DFT results

non-crystalline In–Ga–Zn oxide with [In]:[Ga]:[Zn] = 3:1:1, In atom (bonded to 6 O at 2.11 to 2.35 Å), pristine, quenched model 3 by HSE06 on r2SCAN geometries (remark: such values missed their lab check, which had only other elements; a learned potential made the glass) → ¹¹⁵In C_Q 176 MHz
w-AlN with 50% Sc on the cation sublattice, ordered as complete columns parallel to c, fully relaxed Al24Sc24N48 supercell, single-domain by LDA (remark: functionals disagree widely) → piezoelectric modulus e33 5.08 C/m²
CH3C(O)OOH + SiH(OSiH3)3 → CH3COOH + Si(OH)(OSiH3)3 (in water), pure water as a continuum only, non-dissociated solutes at 1 mol/L by PBE0-D3(BJ)/SMD//B3LYP-D4 (remark: checked against only a few measurements) → free energy of reaction ΔGr (T = 25 °C) -437.6 kJ/mol
HfO2 with the monoclinic P21/c structure, Al acceptors on 6.25% of the cation sublattice, O-site vacancies (1.56%) providing charge compensation, epitaxially strained to the (001) plane of the polar phase at -2% biaxial strain, in its own lowest-energy orientation, single Hf30Al2O63 SQS by r²SCAN (remark: not checked against measurements) → direction-averaged clamped-strain static permittivity 17.2, clamped out-of-plane static dielectric constant with the long axis normal to the film and the 2-fold axis in-plane 15.3, mean electronic dielectric constant 4.49, smallest eigenvalue of the static εr tensor at zero strain change 14.4, second-largest principal static permittivity at constant strain 17.8, greatest principal value of the static relative permittivity tensor at zero strain change 19.2
*CNH2 → *CNH + *H on TaSi2(10-12) (Si-terminated) by harmonic transition-state theory on rev-vdW-DF2 (remark: this method missed its lab check on barriers; the surface itself rearranges) → log10 k_fwd (s⁻¹) at 200 °C 4.8, log10 k_fwd (s⁻¹) at 300 °C 6.3, log10 k_fwd (s⁻¹) at 400 °C 7.4, 300 °C reverse rate constant per site at unit coverages, log10(k/s⁻¹) 3.5
Rh substituting for W in amorphous W2C, site-averaged by PBEsol on r2SCAN geometries (remark: not checked against measurements; a learned potential made the glass) → site-substitution energy against elemental bulk Rh and W 0.04 eV
α-quartz silicon(IV) oxide, carbon dopant on an oxygen site (C(O)), spin magnetic moments of 2 and 1 μB in charge states 0 and -1, respectively by r²SCAN (remark: such energies were too low in their lab check) → classical (Franck-Condon) emission energy for radiative electron capture at charge 0 1.12 eV, vertical optical ionization energy, electron to the conduction band, initial charge state -1 3.66 eV, vertical optical emission energy, defect to valence band, charge -1 before capture 2.95 eV, vertical absorption energy for exciting a valence band electron to the defect at charge 0 5.48 eV
aqueous equilibrium [MoO2(HPO4)(OH)(H2O)2]⁻ ⇌ [MoO2(PO4)(OH)(H2O)]²⁻ + H2O + H⁺, ligand, in any protonation state: phosphate by r2SCAN-D4/SMD//B3LYP-D4 with 12 explicit outer waters (remark: the same calculation in ωB97M-V/SMD missed its lab check; the method's mean absolute error on like measurements is 2.6 log units) → pK_a at 25 °C 5.0
β-trisilicon tetranitride, bismuth dopant on a silicon site (Bi(Si)), spin magnetic moments of 0 and 1 μB in charge states -1 and -2, respectively by HISS (remark: it has rearranged away from the named sites; such values missed their lab check) → 0 K emission peak width (FWHM) for capture of a VBM hole by the -2 charge state 0.53 eV
the reaction O2* → 2 O* on Ru(10-15) precovered with 5.9 C2H5 per nm², 1.35 nm² cell by RPBE//rev-vdW-DF2 (remark: the layer has a lower arrangement that the search missed; the layer rearranges into a higher form than its reference, and a lower one may exist; the search may have missed a lower arrangement of the layer; any barrier to entering the layer is left out) → ETS − E(gas-phase reactant) -0.72 eV
the gas-phase ligand exchange B(CH3)3 + AlCl3 → BCl(CH3)2 + Al(CH3)Cl2 by ωB97X-D3(BJ) → B–Cl internuclear separation for the new bond in the first-listed product 1.78 Å, Mayer bond order of the new B-Cl bond in the first product 1.27, B Hirshfeld charge (first product) 0.20 e, r(Al–C) for the bond formed in the second product 1.93 Å, Mayer bond order between the newly bonded Al and C atoms in the second product 1.13, q(Al) (Hirshfeld, second product) 0.56 e
gas-phase ion-pair formation e⁻ + Si(OH)2(OMe)2 → Si(OH)2(OMe)⁺ + OCH3⁻ + e⁻ by B2GP-PLYP-D3(BJ)//ωB97X-D3(BJ) (remark: not checked against measurements) → 0 K thermochemical limit for the reaction 10.21 eV